Calculated properties

formula  method  remark  transition-state energy for penetration relative to the free atom [eV]  energy relative to an adatom on the pristine sheet at the transition state for passing through [eV]
single Re atom on freestanding 1H-WS2 monolayer with two adjacent S column vacancies (four S atoms missing)  rev-vdW-DF2 on r2SCAN+rVV10 geometries  the same calculation in r2SCAN+rVV10 missed its lab check  -3.47  -2.12